Simulation summary

WC run on LaCuInGa₂ [Imm2, No. 44] finished: electronic DOS in a window of about ±0.2 eV centered on the Fermi energy = 0.306 states/eV per atom
GGA-PBEsol run on TlMnOSe [P4/nmm] finished: electronic DOS in a window of about ±0.2 eV centered on the Fermi energy = 0.488 states/eV per atom, spin polarization ratio near the Fermi energy = 59.23 %, largest local spin magnetic moment μ_spin = 3.579 μB
GGA-PBEsol run on ZrPtSi [P63mc] finished: electronic DOS in a window of about ±0.2 eV centered on the Fermi energy = 0.253 states/eV per atom
HSE run on Ba₂InSbP [P2₁/m, No. 11], at 2 GPa finished: electronic DOS in a window of about ±0.2 eV centered on the Fermi energy = 0.351 states/eV per atom
r²SCAN run on NaCl-type ZnTe finished: electronic DOS in a window of about ±0.2 eV centered on the Fermi energy = 0.466 states/eV per atom, mean magnitude of the group velocity on the Fermi surface = 6.197 10⁵ m/s, polycrystalline shear modulus in the Voigt-Reuss-Hill approximation = 27.04 GPa, Hill Young's modulus E_H = 70.77 GPa, single-crystal elastic constant C11 = 103.7 GPa, single-crystal elastic constant C12 = 40.74 GPa; vs observed: ZnTe (F-43m): shear modulus = 23.5 GPa; ZnTe (zincblende, F-43m): Young's modulus = 64 GPa (isotropic polycrystal average)
LDA run on Co₂NiPd₃ [P3m1, No. 156] finished: electronic DOS in a window of about ±0.2 eV centered on the Fermi energy = 1.192 states/eV per atom, spin polarization ratio near the Fermi energy = -69.12 %, largest local spin magnetic moment μ_spin = 1.903 μB
PBEsol+SOC run on ScHfP₂ [R3̄m, No. 166] finished: electronic DOS in a window of about ±0.2 eV centered on the Fermi energy = 0.354 states/eV per atom, mean magnitude of the group velocity on the Fermi surface = 6.686 10⁵ m/s
LDA run on BaNiSe₃ [P6₃/mmc, No. 194] finished: electronic DOS in a window of about ±0.2 eV centered on the Fermi energy = 0.764 states/eV per atom